Within r²SCAN on r²SCAN+rVV10 geometries, a free-standing HfO2 slab (parent phase: monoclinic P21/c, orientation: (-111), cation layers: 6) (bare, doped with 2 N for O and 1 O vacancy per 44 Å² cell, dopants in the second cation layer) (remark: the same calculation in r2SCAN+rVV10 missed its lab check) is found to have a segregation energy from the film's middle (negative if favorable) of -0.151 eV per N.
a free-standing (100) film of 6 cation layers cut from polar orthorhombic (Pca21) Hf0.5Zr0.5O2 (polar axis c, Hf and Zr in alternate planes, 1×2 cell, bare, doped with 2 N for O and 1 O vacancy per 51 Å² cell, dopants in the outermost cation layer at the face with the lower vacuum level before doping) was studied in r²SCAN on r²SCAN+rVV10 geometries (remark: the same calculation in r2SCAN+rVV10 missed its lab check; the doped film is only metastable; the doped film is only metastable with the dopants in the middle), where its segregation energy from the film's middle (negative if favorable) equals -0.398 eV per N.